PBEsol run on Co_4 on unpassivated Si(100) p(2×2) (buckled-dimer reconstruction), lowest-energy structure found, unreacted with the surface (remark: the same calculation in r2SCAN+rVV10 missed its lab check; an atom lies within the surface; rests on an intact structure that is metastable against reacting with the surface; its magnetic state differs between methods; the flat form isn't level) finished: energy per atom relative to the bulk metal = 0.12 eV
HSE06 run on HfZrO4 (space group Pc), Fe on Hf's site, polar orthorhombic phase, Hf and Zr in alternate (001) planes, charge +1, spin 5/2, about C1 symmetry, nucleus: O with 1 Fe at 2.16 Å, 1 Hf at 2.29 Å and 1 Zr at 2.33 Å, 2.16 Å from the atom with the most spin (remark: a lower, rearranged state exists) finished: principal ¹⁷O hyperfine value (smallest in size) = 0.91 MHz, principal ¹⁷O hyperfine value (middle in size) = 8.73 MHz, principal ¹⁷O hyperfine value (largest in size) = -66.9 MHz, core-polarization part of the isotropic ¹⁷O hyperfine coupling = 23.9 MHz
rev-vdW-DF2//r2SCAN+rVV10 run on initially bare Ru(10-10), after adsorbing 17.4 N per nm², reaction 1/2 N2(g) → N(surface), 0.92 nm² cell (remark: r2SCAN+rVV10 missed its lab check; a rebuilt layer, which a real surface needn't reach; r2SCAN+rVV10's magnetism here may be an artefact) finished: mean reaction energy (from zero up to this coverage) = -0.13 eV, mean reaction energy (from 13.1 per nm² up to this coverage) = 0.43 eV
ωB97M-V/SMD//B3LYP-D4 run on Zr–O bond scission in Zr(OH)3-OZr(OH)3, a molecular model of ZrO2, via acidic hydrolysis with H3O⁺ in water, explicit solvation by 6 extra waters, 1 molar etchant, hydrolytic mechanism (remark: this method missed its lab check; the metal has fewer neighbors than in many solids, so may react far more easily than its film; the metal may hold too few waters; ωB97M-V's barriers on metals are below measured ones; forms with a further bridge, which can be much lower, were left out) finished: gas-phase electronic part of the Gibbs energy barrier at 25 °C = 105.0 kJ/mol, continuum solvation part of the Gibbs energy barrier at 25 °C = -43.5 kJ/mol, zero-point part of the Gibbs energy barrier at 25 °C = -0.1 kJ/mol, thermal enthalpy part of the Gibbs energy barrier at 25 °C = -1.7 kJ/mol, entropic (-TΔS) part of the Gibbs energy barrier at 25 °C = 3.4 kJ/mol
HSE06 run on wurtzite gallium nitride, Ga_i–P_N complex, net spin moment: 0 μB for charge +3, 1 μB for charge +2, metastable defect configuration for charge +2 (remark: one charge is never the lowest (negative U); from an extrapolated curve; such barriers missed their lab check, and real ones can be far lower) finished: classical capture barrier from the configuration-coordinate curves (electron capture at charge +3) = 0.09 eV
PBE0-D3(BJ)/SMD//B3LYP-D4 run on cleavage of the Ga–O bond by H2O2 (O–O bond retained) in water for the GaF2(H2O)-OGa(OH)2(H2O) cluster model of Ga2O3, 3 additional explicit H₂O, etchant at 1 mol L⁻¹, path starting with binding of the new group at the metal center (remark: this method missed its lab check; the change with temperature is unreliable; the metal has fewer neighbors than in many solids, so may react far more easily than its film; the metal may hold too few waters; ωB97M-V's barriers on metals are below measured ones; forms with a further bridge, which can be much lower, were left out) finished: log10 of the Eyring rate per bond in s⁻¹ (80 °C, 1 mol/L of etchant) = 5.9
HSE06 run on bixbyite indium(III) oxide (space group Ia-3), Zn_In–Mg_In complex, charge -1, spin 1/2, on the In site with 6 O at a mean 2.18 Å and the In site with 6 O at a mean 2.19 Å, about C1 symmetry, nucleus: In with 6 O at 2.15 to 2.20 Å, 2.17 Å from the atom with the most spin (remark: this charge is never the stable one) finished: quadrupole coupling eQVzz/h of ¹¹⁵In = -125 MHz, field-gradient asymmetry η = 0.39, net spin on the atom (in its Voronoi cell) = -0.008 electrons, net s spin on the atom (in its PAW sphere) = -0.005 electrons, net p spin on the atom (in its PAW sphere) = -0.007 electrons, net d spin on the atom (in its PAW sphere) = -0.001 electrons
HSE06 on r2SCAN geometries run on amorphous indium-zinc oxide (1:3 In:Zn), O atom (bonded to 1 In and 3 Zn; 2.87 Å from the defect) at an O vacancy with one H 3.4 Å away (charge -1; as H on metal; the missing O was bonded to 3 In and 1 Zn; the metals nearest to the vacant site are In at 1.7 Å, Zn at 2.0 Å, Zn at 2.2 Å, Zn at 2.7 Å and Zn at 3.0 Å) (remark: such values missed their lab check; a learned potential made the glass; it may ionize in a larger cell; metals trap two of the electrons, and in HSE06 such forms are almost never as stable as charge +1) finished: quadrupole coupling C_Q of ¹⁷O = 0.75 MHz